Calculated properties

Crystal; Symmetry; Case; Functional; Remark; Result
amorphous SiO2 with 4.1 OH groups/nm²; -; "N atom (in a molecule with no bond to the surface; bonded to 2 C and Ta; one of 4 alike) of intact adsorbed Ta(NMe2)5, coverage 0.69 per nm²"; PBEsol ΔSCF on r2SCAN+rVV10 geometries; "not checked against measurements; one small patch, and a learned potential made the glass; the surface is metastable, as it has a lower form; at best metastable, as a reacted form is lower"; core-level N 1s binding-energy shift relative to N bonded to 2 C and Ta in gaseous Ta(NMe2)5, a mean over 4 such atoms -0.06 eV
NiSi(010) (clean surface, Pnma indexing, b = shortest axis); -; "N atom (bonded to 2 C and Zr; one of 2 alike) of intact adsorbed Zr(NMe2)4, coverage 0.44 per nm²"; RPBE ΔSCF on r2SCAN+rVV10 geometries; "not checked against measurements; the thin slab distorts; the surface is metastable, as it has a lower form; partly dissociated, with a bond stretched by over 18%"; N 1s XPS chemical shift vs. N bonded to 2 C and Zr in gas-phase Zr[N(CH3)2]4 (adsorbate-free surface work function added) -0.25 eV
β-Si3N4(0001) with 6.0 NH2 and 6.0 NH per nm²; -; "N atom (in C6H18N3Zr; bonded to 2 C and Zr; one of 2 alike) of the adsorbed product of the step N-Zr(NEtMe)3* + NH3 → N-Zr(NH2)(NEtMe)2* + HNEtMe (earlier: Zr(NEtMe)4 binds at N-H and loses NEtMe as HNEtMe), coverage 0.67 per nm²"; HSE06 ΔSCF on r2SCAN+rVV10 geometries; "not checked against measurements; the product may have lower forms"; N 1s photoemission binding-energy shift ΔEb from the N site bonded to 2 C and Zr in an isolated TEMAZr molecule -1.61 eV
bare CoSi2(111), ending in a Si-Co-Si trilayer; -; "N atom (bonded to 2 C and Ta; N-C 1.45 to 1.46 Å, N-Ta 1.98 Å) of intact adsorbed Ta(NMe2)5, coverage 0.91 per nm²"; RPBE ΔSCF on r2SCAN+rVV10 geometries; "not checked against measurements; at best metastable, as a reacted form is lower; the hole is probably overscreened in this small cell; a charge-transfer final state, so the main line may lie higher"; core-level N 1s binding-energy shift (relative to N bonded to 2 C and Ta in gaseous Ta(NMe2)5, a mean over 5 such atoms, after adding the adsorbate-free surface's work function) 1.45 eV
dimerized Si(100) (2×1) fully covered by OH/H pairs, one per dimer, with the OH groups in line along one side of the row; -; "N atom (in a molecule with no bond to the surface; bonded to H, N and C) of intact adsorbed benzotriazole, coverage 0.85 per nm²"; HSE06 ΔSCF on r2SCAN+rVV10 geometries; "not checked against measurements; the surface is metastable, as it has a lower form; less sure, as electrons probably drifted into a level that the hole pulls down"; core-level N 1s binding-energy shift (relative to N bonded to H, C and N in gaseous benzotriazole) -0.48 eV
Si4O5N2 on Si(001); -; "N atom (bonded to 3 Si at 1.72 to 1.76 Å; 3.4 Å from the defect's centre; 3.9 Å into the amorphous Si4O5N2 from the interface) at an N dangling bond (backed by two Si) with added F (charge 0; 3.7 Å into the amorphous Si4O5N2 from the interface) in a stack"; r2SCAN ΔSCF on HSE06 geometries; "atoms' shifts narrowly missed their lab check; one small model of the interface"; core-level shift (CLS) of N 1s from its mean binding energy inside the pristine (defect-free) amorphous Si4O5N2 0.14 eV
Si(001) with an overlayer of Si3N4; -; "N atom (bonded to 3 Si at 1.71 to 1.79 Å; 4.9 Å from the defect's centre; 0.2 Å into the amorphous Si3N4 from the interface) at interstitial H (charge -1; 0.8 Å into the Si from the interface) in a stack"; r2SCAN ΔSCF on HSE06 geometries; "atoms' shifts narrowly missed their lab check; one small model of the interface"; N 1s chemical shift relative to the same atom in the absence of the defect -0.29 eV
hydroxylated (0001) surface of α-Al2O3 with a bridging OH density of 15.3 nm⁻²; -; "N atom (in C9H17N2Zr; bonded to 2 C and Zr; one of 2 alike) of the adsorbed product of the step O-H* + ZrCp(NMe2)3 → O-Zr(C5H5)(NMe2)2* + HNMe2, coverage 0.73 per nm²"; HSE06 ΔSCF on r2SCAN+rVV10 geometries; "not checked against measurements; the product may have lower forms"; ΔEB(N 1s) referenced to the mean of 3 N atoms bonded to 2 C and Zr in gas-phase CpZr(NMe2)3 -1.59 eV
clean Co(0001); -; N atom (bonded to 2 H and C, and to Co of the surface) of intact adsorbed BuNH2, coverage 1.19 per nm²; r2SCAN ΔSCF on r2SCAN+rVV10 geometries; not checked against measurements; "core-level N 1s binding-energy shift (relative to N bonded to 2 H and C in gaseous BuNH2, after adding the adsorbate-free surface's work function) -0.12 eV; initial-state part of the N 1s shift (relative to N bonded to 2 H and C in gaseous BuNH2, after adding the adsorbate-free surface's work function) 2.85 eV; final-state (screening) part of the N 1s shift (relative to N bonded to 2 H and C in gaseous BuNH2, after adding the adsorbate-free surface's work function) -2.97 eV"
pseudomorphic Al0.25Ga0.75N on GaN(0001); -; "N atom (bonded to 4 Ga at 1.92 to 1.97 Å; 3.2 Å from the defect's centre; 4.2 Å into the GaN from the interface at the Ga face (0001) of GaN) at an N vacancy (charge -1; 4.2 Å into the GaN from the interface at the Ga face (0001) of GaN) in a stack"; r2SCAN ΔSCF on HSE06 geometries; "atoms' shifts narrowly missed their lab check; one small model of the interface; the alloy is an ordered stand-in"; N 1s chemical shift relative to the same atom in the absence of the defect -0.60 eV
bare monoclinic HfO2(-111); -; "N atom (in C6H4N3; bonded to N and C) of reacted benzotriazole (split into C6H4N3 (on Hf) and H (on O)), coverage 0.76 per nm²"; PBEsol ΔSCF on r2SCAN+rVV10 geometries; "not checked against measurements; other products may be lower"; core-level N 1s binding-energy shift (relative to N bonded to N and C in gaseous benzotriazole) -1.02 eV
clean W(110); -; N atom (bonded to N, and to 3 W of the surface) of intact adsorbed N2O, coverage 0.88 per nm²; r2SCAN ΔSCF on r2SCAN+rVV10 geometries; "not checked against measurements; at best metastable, as a reacted form is lower"; "N 1s XPS BE shift (ref. N bonded to N in N2O gas, adsorbate-free surface WF added) -5.78 eV; N 1s core-level shift in the initial-state approximation (referenced to N bonded to N in gas-phase N2O, with the pre-adsorption work function added) -0.33 eV; core-hole relaxation part of the work-function-corrected ΔEB(N 1s) w.r.t. N bound to a neighbouring N in gas-phase N2O (adsorbate-free surface's φ added) -5.45 eV"
h-BN; P63/mmc; Si–vacancy defect pair (Si_B–V_N), at the measured lattice, charge -2, atom: N with 2 B at 1.42 Å and 1 Si at 1.96 Å, 2.0 Å from the defect; HSE06 ΔSCF on r2SCAN geometries; such values missed their lab check; N 1s core-level binding energy shift from the defect-free crystal -3.14 eV
rhombohedral LaAlO3; R-3c; N on O's site next to N on O's site, charge 0, atom: N with 1 N at 1.67 Å, 2 Al at 1.89 to 2.10 Å and 4 La at 2.50 to 2.99 Å, part of the defect; PBEsol ΔSCF on r2SCAN geometries; such values missed their lab check; N 1s core-level binding energy shift relative to substitutional N on the O site in charge state -1 2.14 eV
bare GaAs(110); -; "N atom (bonded to 2 C and Zr; one of 2 alike) of intact adsorbed Zr(NMe2)4, coverage 0.74 per nm²"; PBEsol ΔSCF on r2SCAN+rVV10 geometries; not checked against measurements; N 1s core-level shift relative to N bonded to 2 C and Zr in gas-phase Zr(NMe2)4 0.31 eV
amorphous Ta2O5 with 4.7 OH groups/nm²; -; N atom (bonded to 2 C and Si, and to Ta of the surface) of intact adsorbed SiMe3(NMe2), coverage 0.79 per nm²; r2SCAN ΔSCF on r2SCAN+rVV10 geometries; "not checked against measurements; one small patch, and a learned potential made the glass; the surface is metastable, as it has a lower form; at best metastable, as a reacted form is lower"; "N 1s core-level shift relative to N bonded to 2 C and one Si in gas-phase SiMe3(NMe2) -0.32 eV; N 1s XPS binding energy shift due to initial-state effects, relative to N attached to 2 C and Si in N-(trimethylsilyl)dimethylamine (TMSDMA) vapor 1.22 eV; final-state term of ΔEB(N 1s) relative to N bonded to 2 C and Si in gaseous (CH3)3SiN(CH3)2 -1.54 eV"
hydroxylated (-111) surface of monoclinic ZrO2 with 4.5 bridging OH groups per nm²; -; "N atom (in C4H13HfN2O; bonded to 2 C and Hf) of the adsorbed product of the step O-Hf(NMe2)3* + H2O → O-Hf(NMe2)2(OH)* + HNMe2 (earlier: Hf(NMe2)4 binds at O-H and loses NMe2 as HNMe2), coverage 0.75 per nm²"; HSE06 ΔSCF on r2SCAN+rVV10 geometries; "not checked against measurements; the product may have lower forms"; N 1s BE shift from N attached to 2 C and one Hf in TDMAHf vapor -0.59 eV
bare AlN(10-10); -; "N atom (in H3N2; bonded to 2 H and N, and to Al of the surface; donating an H bond to N) of the adsorbed product of the step N2H4 → NHNH2* + H* (N2H4 dissociates at a bond to H), coverage 1.08 per nm²"; PBEsol ΔSCF on r2SCAN+rVV10 geometries; "not checked against measurements; the product may have lower forms"; ΔBE(N 1s) vs. N bonded to 2 H and N in N2H4(g) -0.22 eV
hydroxylated bixbyite In2O3(111), with 3.4 bridging OH per nm²; -; "N atom (in C4H13N2Si; bonded to 2 C and Si) of the adsorbed product of the step O-H* + SiH(NMe2)3 → O-SiH(NMe2)2* + HNMe2, coverage 0.56 per nm²"; r2SCAN ΔSCF on r2SCAN+rVV10 geometries; "not checked against measurements; the product may have lower forms"; "N 1s core-level shift (CLS) referenced to N with 2 C and one Si as bonded neighbors in the free tris(dimethylamino)silane (3DMAS) molecule -0.56 eV; initial-state component of the N 1s chemical shift with respect to N with one Si and 2 C neighbours in tris(dimethylamino)silane vapour 0.27 eV; ΔEFS, final-state part of the N 1s CLS referenced to N bound to 2 C and Si in gaseous HSi(NMe2)3 -0.83 eV"
SiO2 over Si3N4; -; "N atom (bonded to 3 Si at 1.72 to 1.91 Å; 1.9 Å from the defect's centre; 5.0 Å into the amorphous Si3N4 from the other interface) at a Si dangling bond (backed by three N) (charge -1; 6.9 Å into the amorphous Si3N4 from the interface) in a stack"; r2SCAN ΔSCF on HSE06 geometries; "atoms' shifts narrowly missed their lab check; one small model of the interface"; N 1s chemical shift relative to the same atom in the absence of the defect -1.42 eV
HfSiO4; I41/amd; N on O's site next to a vacancy of O, charge +3, atom: N with 1 O at 1.57 Å, 1 Si at 1.81 Å and 2 Hf at 2.24 to 2.34 Å, part of the defect; PBEsol ΔSCF on r2SCAN geometries; "such values missed their lab check; less sure, as charge may have moved towards the hole"; N 1s core-level binding energy shift relative to substitutional N on the O site in charge state -1 5.11 eV
hydroxylated anatase TiO2(001), with 4.7 terminal OH per nm²; -; "N atom (in C4H13N2OTi; bonded to 2 C and Ti; one of 2 alike) of the adsorbed product of the step O-Ti(NMe2)3* + OH → O-Ti(NMe2)2(OH)* + NMe2 (earlier: Ti(NMe2)4 binds at O-H and loses NMe2 as HNMe2), coverage 0.78 per nm²"; PBEsol ΔSCF on r2SCAN+rVV10 geometries; "not checked against measurements; the real surface's full reconstruction is left out; the product may have lower forms"; N 1s binding energy shift relative to N bonded to 2 C and Ti in gas-phase TDMAT 0.01 eV
zircon-type ZrSiO4; -; N–P defect pair (N_O–P_Si), charge -2, atom: N with 1 P at 1.57 Å and 2 Zr at 2.12 to 2.16 Å, part of the defect; HSE06 ΔSCF on r2SCAN geometries; such values missed their lab check; N 1s core-level binding energy shift relative to substitutional N on the O site in charge state -1 0.21 eV
Ru(0001) slab with H adatoms in threefold fcc sites at full monolayer coverage; -; "N atom (in C8H23N2Si; bonded to 2 C and Si) of reacted SiH2(NEt2)2 (turned into C8H23N2Si (with H from the slab, on Ru)), coverage 0.63 per nm²"; RPBE ΔSCF on r2SCAN+rVV10 geometries; "not checked against measurements; other products may be lower"; core-level N 1s binding-energy shift (relative to N bonded to 2 C and Si in gaseous SiH2(NEt2)2, after adding the adsorbate-free surface's work function) -0.11 eV